Simulation summary

C6H11NSe5 in P1, at 2 GPa by r2SCAN+D3(BJ) → electron effective mass 1.33 m_e
NaInHfF6 in P312, +2% biaxial strain in the (10-10) plane by GLLB-SC (remark: doubtful) → electron effective mass 1.26 m_e
CdPb4SSe4 in #87, with the lattice vectors of MgPb4SSe4 by DFT-PBEsol (remark: doubtful) → electron effective mass 0.18 m_e
massicot (plumbous oxide), -0.8% [001] uniaxial strain by r2SCAN+D3(BJ) → electron effective mass 0.35 m_e